When GaAs, doped with 10^15.5 cm⁻³ Be and 10^18.2 cm⁻³ N, grown at 600 °C with anion share 0.5 is calculated with our DFT code (r²SCAN), the log10 of the holes per cm³ is 15.50 and the supersaturation is 1.20 eV.
We ran our DFT code (r²SCAN) on hexagonal 4H-SiC with Al at a doping level of 10^18.1 cm⁻³ (growth conditions: 1350 °C, anion share 1) and found that its log10 of the holes per cm³ is 17.52 and its supersaturation is -0.962 eV.
When CuI doped to 10^16.5 cm⁻³ with sodium and grown at 340 °C with the anion chemical potential a fraction 0.75 of the way from the anion-poor to the anion-rich limit is calculated with VASP (PBEsol with hybrid band edges), the log10 of the holes per cm³ is 19.11, the log10 of the compensating charge per cm³ is 18.03, the log10 of the solubility per cm³ is 17.19 and the supersaturation is -0.0842 eV.
We ran HSE (25% exact exchange in Si, 33% in Ge) defect energies with mass action on 10^19.4 cm⁻³ Ga-doped Si after growth at 1200 °C in 10^−1.5 bar of hydrogen followed by an anneal at 650 °C and found that its log10 of the holes per cm³ is 19.40, its log10 of the solubility per cm³ is 20.06 and its supersaturation is -0.341 eV.
We ran our DFT code (r²SCAN) on GaSb doped to 10^19.3 cm⁻³ with zinc and grown at 700 °C with the anion chemical potential a fraction 0.5 of the way from the anion-poor to the anion-rich limit and found that its log10 of the holes per cm³ is 19.35, its acceptor level is 0.0106 eV, its log10 of the compensating charge per cm³ is 12.73 and its supersaturation is -0.767 eV.
When BAs–BP alloy (40% BP) doped with Be to 10^18.85 cm⁻³, grown at 900 °C, anion share 0.5 and a hydrogen partial pressure of 10^−1 bar, with a post-growth anneal at 700 °C is calculated with VASP (PBEsol with hybrid band edges), the log10 of the holes per cm³ is 18.74, the log10 of the compensating charge per cm³ is 12.18 and the supersaturation is -0.00932 eV.
We ran VASP (PBEsol with hybrid band edges) on GaSe doped to 10^16.55 cm⁻³ with beryllium and grown at 550 °C with the anion chemical potential a fraction 1 of the way from the anion-poor to the anion-rich limit and found that its log10 of the holes per cm³ is 13.67 and its supersaturation is 0.134 eV.
When SnS doped to 10^18.33 cm⁻³ with sodium and grown at 360 °C with the anion chemical potential a fraction 1 of the way from the anion-poor to the anion-rich limit is calculated with VASP (PBEsol), the log10 of the holes per cm³ is 19.24, the log10 of the solubility per cm³ is 20.23 and the supersaturation is -0.413 eV.
We ran VASP (PBEsol) on MoS2, doped with 10^20.7 cm⁻³ Nb, grown at 800 °C with anion share 0.7 and found that its log10 of the holes per cm³ is 20.70, its acceptor level is 0.0980 eV, its log10 of the solubility per cm³ is 20.71 and its supersaturation is -0.00740 eV.
When silicon–germanium containing 5% germanium and 10^20.3 boron atoms/cm³, annealed at 300 °C following growth at 650 °C in a hydrogen ambient of 10^−1 bar is calculated with VASP (PBEsol), the log10 of the holes per cm³ is 20.30 and the supersaturation is 0.388 eV.
We ran VASP (PBEsol with hybrid band edges) on GaP–GaAs alloy (30% GaAs) doped with Be to 10^19.22 cm⁻³, grown at 650 °C, anion share 0.57 and a hydrogen partial pressure of 10^−1 bar, with a post-growth anneal at 550 °C and found that its log10 of the holes per cm³ is 19.01, its acceptor level is 0.0335 eV, its log10 of the solubility per cm³ is 18.87 and its supersaturation is 0.0805 eV.
We ran our DFT code (r²SCAN) on SnSe doped to 10^18.65 cm⁻³ with sodium and grown at 400 °C with the anion chemical potential a fraction 1 of the way from the anion-poor to the anion-rich limit and found that its log10 of the holes per cm³ is 19.74, its acceptor level is 0.00104 eV, its log10 of the compensating charge per cm³ is 12.32, its log10 of the solubility per cm³ is 20.18 and its supersaturation is -0.300 eV.
We ran HSE with exchange set by host (25% Si, 33% Ge) on SiGe:In (5% Ge, N_In = 10^16.1 cm⁻³, T$_{growth}$ = 700 °C) and found that its log10 of the holes per cm³ is 16.01 and its acceptor level is 0.126 eV.
We ran VASP (PBEsol with hybrid band edges) on a crystal of CuGaSe$_{2}$ grown at anion share 1, copper share 0.7 and a temperature of 950 °C, with magnesium doping of 10^17 per cm³ and found that its log10 of the holes per cm³ is 18.46 and its supersaturation is -1.17 eV.
We ran VASP (PBEsol) on BAs-based alloy (BP fraction: 25%, dopant: Be, doping level: 10^18.78/cm³, growth temp.: 900 °C, anion share: 0) and found that its log10 of the holes per cm³ is 18.78 and its supersaturation is -0.380 eV.
When WSe$_{2}$ doped to 10^20.6 cm⁻³ with tantalum and grown at 600 °C with the anion chemical potential a fraction 0.3 of the way from the anion-poor to the anion-rich limit is calculated with VASP (PBEsol), the log10 of the holes per cm³ is 20.60, the acceptor level is 0.0789 eV and the supersaturation is -0.140 eV.